Calculated properties

Within BEEF-vdW, MoRh9Ta2 [P4/mmm] is found to have a density of states within about 0.4 eV of the Fermi energy of 0.667 states/eV per atom.
A two-dimensional structure of digallium pentatelluride [Cmc2_1] (layer count 1) was studied in rev-vdW-DF2, where its CBM depth below vacuum equals 4.19 eV.
Within MGGAC, the (100) surface of Ni2AuZn [I-4m2] (5.6 Å film) is found to have an electron work function of 4.87 eV.
As2AuLaZn [P3m1] was studied in OFR2, where its density of states within about 0.2 eV of the Fermi energy equals 0.058 states/eV per atom.
Within r²SCAN, vanadium incorporated on the Ti sublattice (6-fold site) in NiTi2 [Fd-3m] (substituted fraction x = 1/16) is found to have a lattice parameter along the a axis of 11.20 Å, a mean dopant–neighbour distance over the 6 closest atoms of 2.422 Å and a relative change in mean atomic volume of -1.245 %.
Within PBEsol, AlMgPdPt [F-43m] is found to have a density of states within about 0.2 eV of the Fermi energy of 0.380 states/eV per atom, an average Fermi velocity of 8.664 10⁵ m/s, a VRH shear modulus G of 34.73 GPa, a VRH Young's modulus of 96.87 GPa, a C11 of 164.1 GPa and a C12 of 148.3 GPa.
P incorporated on the Te sublattice (4-fold site) in Rh3Te8 [R-3] (substituted fraction x = 1/24) was studied in r²SCAN, where its lattice parameter along the a axis equals 9.167 Å, its lattice parameter c equals 11.11 Å, its mean dopant–neighbour distance over the 4 closest atoms equals 2.550 Å and its relative change in mean atomic volume equals -2.057 %.
Within LAK, hafnium germanate [P4/nbm] is found to have a median of the optical transition energies of 10.38 eV.
Within PBEsol, Sc substituting for Np in a sheet of NpSeO5 (1 in 4) is found to have a total spin moment ms of the cell of 0.000 μ_B.
Within r²SCAN, AsCo4Mg2P3 [Amm2] is found to have a vL (polycrystal) of 6.458 km/s, an isotropic aggregate VS of 3.350 km/s and a Debye temperature from elastic constants of 473.9 K.
Within TASK, Ag3Br6ClI2 [C2/m] is found to have a calculated energy gap of 0.87 eV.
Within vdW-DF2, Re incorporated on the Mo sublattice (site 3 of 4) in Mo13Nb3 [Pm-3m] (substituted fraction x = 1/26) (remark: doubtful: it includes the strain energy of another functional's geometry) is found to have a ΔE_sub of -0.06 eV.
A neutral missing Pd atom (site 3 of 5) in LaPd12Y3 [P4/mmm] (pure-element reservoirs, 32-atom supercell) was studied in PBEsol, where its E_f equals 1.79 eV.
A (1 1 0)-oriented surface of Ag2GeIn2O6 [C2/m] (9.4 Å thin film) was studied in HISS, where its calculated minimum direct band gap equals 2.827 eV.
Mn incorporated on the Ru sublattice in LaRu4Y [F-43m] (substituted fraction x = 1/16) was studied in PBEsol (remark: doubtful), where its total spin moment ms of the cell equals 3.374 μ_B.
ordered Cd0.5Zn0.5Te [R3m] (-3% biaxial strain in the (0001) plane ({111} of the parent cubic lattice)) was studied in PBEsol, where its lattice parameter along the a axis equals 4.289 Å and its lattice parameter c equals 22.40 Å.